formula, system, method, remark, result
Mo-substitutional Ta in freestanding ML 2H-MoS2, -, HSE06, such values missed their lab check, donor level (+1/0) above Ev -0.17 eV; donor level (+1/0) below Ec 2.40 eV; (+1/0) charge transition level relative to the vacuum level -6.55 eV; acceptor level (0/-1) above Ev 0.68 eV; acceptor level (0/-1) below Ec 1.55 eV; (0/-1) charge transition level relative to the vacuum level -5.70 eV
•C≡C3 dangling-bond defect centered on a top-layer Si site near the SiO2/4H-SiC{0001} interface (model 4), "0.9 Å into the 4H-SiC from interface 1, the Si face, (0001), of 4H-SiC against SiO2, total charge 0, reaction: C-H + HF → C-F + H2", HSE06, one path at one site in one model; an end point may not be fully relaxed; not checked against measurements, "reaction energy, ΔE 1.07 eV"
amorphous SiO2 with 4.1 OH groups/nm², "C atom (in a molecule with no bond to the surface; bonded to 2 H, C and P) of intact adsorbed BuPO3H2, adsorbed at a surface density of 0.69 × 10¹⁴ per cm²", PBEsol ΔSCF on r²SCAN+rVV10 geometries, "its lab check passed, but had no case like this; one small patch, and a learned potential made the glass; the surface is metastable, as it has a lower form", "C 1s binding energy (referenced to the vacuum level of the adsorbate-free surface, calibrated to one measured line) 290.45 eV"
gas-phase reaction MoO2I2 + NH3 → MoO2I(NH2) + HI, -, ωB97M-V//PBE0-D3(BJ), not checked against measurements, "molar enthalpy of reaction, Δ_rH_m, at 298 K 38.5 kJ/mol; G(products) − G(reactants) at 298 K and 1 bar 38 kJ/mol; G(products) − G(reactants) at 500 K and 1 bar 36 kJ/mol; G(products) − G(reactants) at 700 K and 1 bar 33 kJ/mol"
InGaZnO4 in the amorphous phase, "O atom (bonded to 2 In, 1 Ga and 1 Zn; 3.31 Å from the defect) at an O vacancy (charge +2; the missing O was bonded to 1 In, 1 Ga and 1 Zn; nearest metals Zn at 2.0 Å, Ga at 2.3 Å, In at 2.5 Å, Ga at 3.1 Å and Ga at 3.3 Å)", r2SCAN, "not checked against measurements; a learned potential made the glass; without the cell's charged background, about 0.2 eV higher per unit of positive charge; with the core hole its sign may differ", "initial-state O 1s core-level shift (CLS) from the mean O binding energy in the defect-free film 0.41 eV; ΔEB(O 1s, initial state) with respect to the same site in the defect-free cell 0.04 eV"
short-circuited thin-film capacitor of (001)-oriented P4mm BaTiO3 contacted by the SrO planes of two SrRuO3(001) electrodes, "17 cation planes thick, ending in TiO2, cubic perovskite SrRuO3 strained to fit the film, abrupt single-domain model, with Hf in place of all the outermost cations at its top interface, at the top electrode", spin-polarized r²SCAN+rVV10 on geometries relaxed without spin, the same calculation in r2SCAN+rVV10 missed its lab check; includes any change in the interface's bonding, electron barrier change ΔΦn upon polarization switching (away from the electrode minus toward it) 0.62 eV
pseudomorphic Pd on V(110), -, PBEsol, the same calculation in r2SCAN+rVV10 missed its lab check on wetting, "energy per atom to add ML 1, referenced to strain-free bulk metal (negative if wetting) -0.86 eV; energy per atom to add ML 2, referenced to strain-free bulk metal 0.18 eV; energy per atom to add ML 3, referenced to strain-free bulk metal 0.17 eV; excess surface energy of the monolayer-covered substrate over the bare substrate, bulk-metal reference -2.21 J/m2; monolayer binding energy per adatom, relative to atoms in vacuum, for the first ML (> 0 if bound) 5.30 eV; overlayer-to-subsurface energy difference per atom, E_sub − E_surf, for the first ML capped by one substrate layer 0.85 eV"
gas-phase dissociation SiMe3(dmae) → SiMe2(dmae) + CH3, dmae: 2-dimethylaminoethoxo, r²SCAN-D4//ωB97X-D3(BJ), not checked against measurements, 0 K bond dissociation energy 3.59 eV